Calculated properties

Crystal  Symmetry  System  Method  Remark  Result
magnesium aluminate  Fd-3m  spinel-type structure, shear on the (111) plane in the [1-10] direction, remaining stresses relaxed to zero  r2SCAN  -  strain energy at 1.4% shear strain 0.4 meV per atom; strain energy at 3.5% shear strain 2.8 meV per atom; strain energy at 7% shear strain 11.1 meV per atom; strain energy at 10.5% shear strain 24.4 meV per atom; strain energy at 14% shear strain 42.1 meV per atom; strain energy at 17.5% shear strain 63.2 meV per atom
gallium antimonide  F-43m  pure shear stress on the (110) plane in the [1-10] direction  r2SCAN  -  strain energy at 21% shear strain 90.8 meV per atom; strain energy at 24.5% shear strain 119.5 meV per atom; strain energy at 28% shear strain 149.8 meV per atom; strain energy at 31.5% shear strain 181.0 meV per atom; strain energy at 35% shear strain 212.1 meV per atom; strain energy at 38.5% shear strain 243.6 meV per atom
zirconia  P21/c  shear along [00-1] on (110) with the remaining stresses relaxed, baddeleyite cell with a < b < c and β = 99°  r2SCAN  -  strain energy at 11.4% shear strain 34.9 meV per atom; strain energy at 11.8% shear strain 37.1 meV per atom; strain energy at 12.2% shear strain 39.1 meV per atom
molybdenum  Im-3m  periodically ordered alloy containing 1 La_Mo per 16 Mo lattice sites, neutral Mo15La supercell, space group Pm-3m, uniaxial tension along [100], transverse stresses relaxed  r2SCAN  -  energy relative to the unstrained structure at 10.5% tensile strain 154.4 meV per atom; energy relative to the unstrained structure at 11.2% tensile strain 170.5 meV per atom; energy relative to the unstrained structure at 11.9% tensile strain 184.5 meV per atom; energy relative to the unstrained structure at 12.5% tensile strain 198.4 meV per atom
HfO2  Pca21  polar orthorhombic structure, axes b < c < a, in tension along [001], other stresses relaxed  r2SCAN  -  energy relative to the unstrained structure at 9.4% tensile strain 98.6 meV per atom; energy relative to the unstrained structure at 9.7% tensile strain 104.0 meV per atom; energy relative to the unstrained structure at 10% tensile strain 109.2 meV per atom
gallium nitride  P63mc  periodically ordered alloy containing 1 Si_Ga per 8 Ga lattice sites, hexagonal wurtzite, P3m1-symmetric Ga7SiN8 cell with no net charge, stretched along [0001], free of lateral and shear stress  r2SCAN  -  energy relative to the unstrained structure at 1% tensile strain 1.0 meV per atom; energy relative to the unstrained structure at 2.5% tensile strain 6.4 meV per atom; energy relative to the unstrained structure at 5% tensile strain 25.3 meV per atom; energy relative to the unstrained structure at 7.5% tensile strain 54.6 meV per atom; energy relative to the unstrained structure at 10% tensile strain 91.6 meV per atom; energy relative to the unstrained structure at 11.9% tensile strain 121.9 meV per atom
silica  P41212  low cristobalite, [100] uniaxial tensile loading, transverse and shear stresses relaxed  r2SCAN  -  energy relative to the unstrained structure at 38.8% tensile strain 722.9 meV per atom; energy relative to the unstrained structure at 39.4% tensile strain 743.1 meV per atom; energy relative to the unstrained structure at 40% tensile strain 761.7 meV per atom; energy relative to the unstrained structure at 40.6% tensile strain 779.1 meV per atom; energy relative to the unstrained structure at 41.2% tensile strain 795.7 meV per atom; energy relative to the unstrained structure at 42.5% tensile strain 824.7 meV per atom
Re  P63/mmc  in tension along [0001], other stresses relaxed  r2SCAN  in r2SCAN the structure is unstable, or nearly so, even before it's strained  energy relative to the unstrained structure at 15% tensile strain 447.3 meV per atom; energy relative to the unstrained structure at 17.5% tensile strain 567.3 meV per atom; energy relative to the unstrained structure at 20% tensile strain 691.3 meV per atom; energy relative to the unstrained structure at 22.5% tensile strain 814.8 meV per atom; energy relative to the unstrained structure at 25% tensile strain 934.8 meV per atom
aluminum arsenide  F-43m  pure shear stress on the (111) plane in the [-1-12] direction  r2SCAN  past the first instability in r2SCAN  strain energy at 31.5% shear strain 307.3 meV per atom; strain energy at 35% shear strain 369.2 meV per atom